{"compound": "diamond cubic Si", "space_group": "Fd3̄m", "system": "substitutional boron neighboring interstitial chromium, charge +1, spin 2, about Cs symmetry, nucleus: Cr with 1 B at 2.23 Å and 9 Si at 2.47 to 2.82 Å, part of the defect and with the most spin", "method": "r2SCAN on HSE06 geometries", "remark": "not checked against measurements", "nuclear quadrupole coupling e²qQ/h of ⁵³Cr [MHz]": -9.09}
{"compound": "bixbyite In2O3", "space_group": "Ia-3", "system": "Cr on In's site, charge +1, spin 1, on the In site with 6 O at a mean 2.19 Å, about C2 symmetry, nucleus: Cr with 6 O at 1.90 to 2.12 Å, part of the defect and with the most spin", "method": "HSE06 hybrid DFT", "remark": "not checked against measurements", "nuclear quadrupole coupling e²qQ/h of ⁵³Cr [MHz]": 25.0, "nuclear quadrupole coupling asymmetry η": 0.16}